Computed values

MoS3 (space group Imma), (001) biaxial strain, ε = +2%
functional: WC
D(E) averaged from about 0.2 eV below to about 0.2 eV above EF: 0.679 states/eV per atom